DFT results

Q: What does DFT-r2SCAN give for Nb5TaC3 (space group No. 146)?
A: The computed energy gap is 0.00 eV.

Task: estimate the DFT (LDA) result for Ga2Se2S (space group No. 8).
Answer: electron effective mass 0.13 m_0

Task: estimate the DFT-r2SCAN result for ZnTlAlSeTe3 (space group P1).
Answer: formation enthalpy -0.48 eV/atom

Q: What does r2SCAN0 give for Al2PAs (space group No. 115) ((110)-plane biaxial strain: -3%, cell clamped out of plane)?
A: The computed E_g (direct) is 2.828 eV.